aqueous-phase reaction of HF with SiH2(OH)-SiF3 (Si cluster model) that breaks the Si-Si bond, associative attack at 1 molar etchant, with 3 more water molecules included explicitly
functional: ωB97M-V/SMD//B3LYP-D4
remark: this method missed its lab check
electronic energy of the post-reactive complex measured from the reactants at infinite separation: -160.5 kJ/mol